DFT results

Q: What does HSE06 give for Ba$_2$Si$_2$Te$_5$ (space group Pna2$_1$)?
A: The calculated band gap is 1.9 eV.

Q: What does r2SCAN + SOC give for C$_{16}$H$_{16}$Br$_2$O$_4$S$_2$ (space group C2/c)?
A: The valence spin splitting is 0.00 meV, the valence spin splitting coefficient α is 0.00 eV Å, the conduction spin splitting is 0.00 meV and the conduction spin splitting coefficient α is 0.00 eV Å.